Calculated properties

We ran r2SCAN on InAl2N3 [Cmc21] and found that its calculated band gap is 2.78 eV.